Simulation summary

| Crystal | Symmetry | System | Method | Remark | Result |
|---|---|---|---|---|---|
| MgCdSn2O6 | R3 | at 2.5 GPa | SevenNet-l3i5 (machine-learned potential) | - | volume per atom 12.4 Å³ per atom |
| C2N4Si | Cc | - | GGA-PBE | doubtful | enthalpy of formation 0.29 eV/atom |
| CdZnTe2 | R3m | - | LAK | - | volume per atom 33.7 Å³ per atom |
| O3V2 | R-3m | P = 2 GPa | GGA-PBEsol | - | density of states N(E) averaged over approximately EF ± 0.2 eV 0.383 states/eV per atom |